rev-vdW-DF2 predicts that the band of the antisymmetric Hf-O stretch of O bonded to three Hf (mixed with the skeletal bend at Hf bonded to two Cl and four O; Hf-O stretch of O bonded to two Hf; one mode per cell) at the reacting site after the step O-H* + O-HfCl3* → (O)2HfCl2* + HCl (earlier: HfCl4 binds at O-H and loses Cl as HCl) on amorphous HfO2 with 6.7 OH/nm² (cell area 1.2 nm²) (remark: one small patch, and a learned potential made the glass; the product may have lower forms) has an average length of the stretching bonds of 2.036 angstrom.
r2SCAN+rVV10 gives one H2O molecule in glassy As2Se3 (at the migration bottleneck of one glass model, centred 2.07 Å from the nearest atom before gas insertion, tightest contact 2.15 Å from guest H to host Se) (remark: a learned potential made the glass; one of the path's saddles is unconfirmed, so the barrier may be too low; a lower path may be missing) a jump distance of 3.7 angstrom, a maximum host-atom displacement between the endpoints of the migration step of 1.1 angstrom, an activation energy for that single hop out of the shallower well (coarser computational settings) of 0.36 eV and a single-hop migration barrier from the deeper site (coarser settings) of 0.39 eV.
HSE06 on r2SCAN geometries gives an O atom (of a hydroxyl; neighbours In at 2.14 Å (which has 6 O), In at 2.21 Å (5 O); H at 0.985 Å; 0.99 Å from the defect) at interstitial H (charge -1; as a hydroxyl; nearest metals In at 2.6 Å, In at 2.7 Å, In at 2.7 Å, In at 3.0 Å and In at 3.1 Å) in amorphous phase of In-Ga-Zn-O with 4:1:1 cation stoichiometry (remark: such values missed their lab check; a learned potential made the glass; it may ionize in a larger cell; metals trap two of the electrons, and in HSE06 such forms are almost never as stable as charge +1) a ¹⁷O NMR quadrupolar coupling parameter C_Q of -4.87 MHz and an electric field gradient asymmetry parameter of 0.76.
PBE0-D3(BJ)/SMD//B3LYP-D4 gives the reaction Si(OH)3-SiH2SiH3 + HF2⁻ (Si-Si cleavage, aqueous, Si cluster model) (3 extra explicit H2O, [etchant] = 1 M, associative pathway) (remark: this method missed its lab check; the change with temperature is unreliable) a log10 of the Eyring rate constant per bond (s⁻¹) at 80 °C and 1 M etchant of 3.1.
r2SCAN with half a core hole gives an O atom (neighbours Ga at 1.82 Å (which has 4 O), In at 2.07 Å (6 O), In at 2.19 Å (5 O)) in a-In-Ga-O (cation ratio In:Ga = 2:1) (quench 4, defect-free, rearranged to lower energy, 1 eV broadening, energies calibrated to expt. ZnO peak) (remark: such values missed their lab check; a learned potential made the glass) an oxygen K-edge XAS onset (0.25 Mb cross-section threshold) of 532.16 eV, an absorption-weighted mean photon energy ⟨E⟩ at the O K edge from 528 to 548 eV of 538.78 eV, a photon energy of the 1st of 4 absorption maxima at the oxygen K edge of 533.8 eV, an O K-edge absorption peak energy (2nd of 4 peaks) of 535.8 eV, an O K-edge XAS peak energy E_peak (3rd of 4) of 538.6 eV and an energy of the 4th of 4 peaks in the oxygen K-edge X-ray absorption spectrum of 543.9 eV.
LAK on r2SCAN geometries predicts that an O atom (bonded to 1 In, 1 Ga and 1 Zn; 3.01 Å from the defect) at an O vacancy with one H 3.1 Å away (charge -1; as H on metal; the missing O was bonded to 2 Ga and 1 Zn; the metals nearest to the vacant site are In at 1.8 Å, Zn at 2.1 Å, Ga at 2.7 Å, In at 3.0 Å and Ga at 3.1 Å) in amorphous phase of In-Ga-Zn-O with 1:1:2 cation stoichiometry (remark: such values missed their lab check; a learned potential made the glass; it may ionize in a larger cell; metals trap two of the electrons, and in HSE06 such forms are almost never as stable as charge +1) has a ¹⁷O NMR quadrupolar coupling parameter C_Q of 3.88 MHz.
DFT-PBEsol predicts that Sb/Ru(0001) (single adatom, 1 ML H in fcc hollows) (non-reacted adsorption configuration) (remark: the same calculation in r2SCAN+rVV10 missed its lab check; includes the adatoms' reaction with the surface's H) has an E_b = E_slab + E_atom − E_slab+atom of 3.71 eV.
DFT (r2SCAN) gives diffusion of the interstitial Al along the Σ5 (210)[001] symmetric tilt grain boundary in rock-salt TiN (remark: not checked against measurements; a path might leave an antisite behind) a diffusion barrier along [1-20] of 3.98 eV, a minimum migration barrier over directions, relative to the bulk value of -1.37 eV and a migration barrier in the easiest direction minus the bulk's, plus the segregation energy of -8.72 eV.
r2SCAN+rVV10 predicts that the band of the antisymmetric Si-C stretch of CH3 bonded to Si (mixed with the rock of CH3 bonded to Si; 2 modes per cell) at the reacting site after the step SiMe3(NMe2) → SiMe3* + NMe2* on clean Cu(100) surface (cell area 1.0 nm²) (remark: the product may have lower forms) has an average length of the stretching bonds of 1.898 angstrom, a longitudinal Cartesian force constant between the bonded atoms of 12.2 eV/Å² and a proportion of the band due to the named motion of 75 %.
hybrid DFT (HSE06) gives interstitial Au in 4H-SiC (P63mc) (4H polytype, charge 0, spin 1/2, about C1 symmetry, nucleus: Si with 4 C at 1.81 to 1.90 Å, 2.69 Å from the atom with the most spin) (remark: this charge is never the stable one; the isotropic part lacks core polarization) a ²⁹Si HFC A_xx (principal value of smallest magnitude) of -19.9 MHz, a median-magnitude eigenvalue of A(²⁹Si) of -20.2 MHz and a largest-magnitude principal value of the ²⁹Si hyperfine tensor of -22.3 MHz.
r2SCAN+rVV10 predicts that the band of the twist of CH2 bonded to two C (mixed with the bend of CH bonded to two C and Ru; wag of CH2 bonded to C and Ir; the lower in wavenumber of 2 such; one mode per cell) at the reacting site after the step Ru(EtCp)2 → C14H17Ru* + H* (Ru(EtCp)2 dissociates at a C-H bond of an ethyl's CH3) on bare Ir(111) (1.0 nm² cell) (remark: the product may have lower forms) has a proportion of the band due to the named motion of 26 %.
RPBE gives an ordered substitutional alloy with Se occupying 1/8 of the As sites in AsGa (F-43m, no. 216) (neutral Ga8As7Se supercell, space group F-43m, uniaxial tension along [111], all other stress components relaxed) a true stress σ at a tensile strain of 1% of 0.70 GPa, a true stress σ at a tensile strain of 2.5% of 1.88 GPa, a true stress σ at a tensile strain of 5% of 3.72 GPa, a true stress σ at a tensile strain of 7.5% of 5.43 GPa, a true stress σ at a tensile strain of 10% of 6.76 GPa and a true stress σ at a tensile strain of 11.2% of 7.13 GPa.
r2SCAN on HSE06 geometries predicts that Sc on Al's site next to interstitial N in wurtzite AlN (P63mc) (charge 0, spin 1/2, about Cs symmetry, nucleus: Al with 4 N at 1.81 to 1.87 Å, 1.81 Å from the atom with the most spin, mean of 2 alike) (remark: the isotropic part lacks core polarization) has an isotropic hyperfine parameter a for ²⁷Al of 42.8 MHz and an axial part b of the aluminum-27 hyperfine interaction (A∥ = A_iso + 2b) of 6.25 MHz.
DFT (r2SCAN) gives an Ga atom dissolved interstitially in amorphous TiN (relaxed from the largest voids, site-averaged) (remark: a learned potential made the glass) a q_Bader(Ga) at the lowest-barrier saddle point of -0.12 e, a volume assigned to gallium by Bader partitioning at the transition state of the lowest-activation-energy hop of 16.4 Å3, a magnetic moment of Ga at the easiest hop's saddle of 0 μB and a first-neighbor distance of Ga at the saddle of the hop with the lowest activation energy of 2.12 angstrom.
LAK on r2SCAN geometries gives an O atom (bonded to 1 In and 3 Zn; 2.89 Å from the defect) at an O vacancy (charge +2; the missing O was bonded to 4 Zn; nearest metals Zn at 1.9 Å, Zn at 2.2 Å, Zn at 2.5 Å, Zn at 2.5 Å and Zn at 3.3 Å) in amorphous In-Zn oxide (In:Zn = 1:5) (remark: such values missed their lab check; a learned potential made the glass; the sign means little, as η is near 1) a ¹⁷O NMR quadrupolar coupling parameter C_Q of -2.66 MHz.
r2SCAN+rVV10 predicts that the band of the Si-N stretch of NH bonded to Hf and Si (mixed with the rock of NH2 bonded to Si; one mode per cell) at the reacting site after the step N-H* + HfCp(NMe2)3 → N-Hf(C5H5)(NMe2)2* + HNMe2 on (0001) face of beta-Si3N4 carrying 6.0 NH2 sites and 6.0 NH sites per nm² (cell area 1.5 nm²) (remark: not checked against measurements; the product may have lower forms) has an IR intensity per cell from the dynamic dipole normal to the surface of 100 km/mol.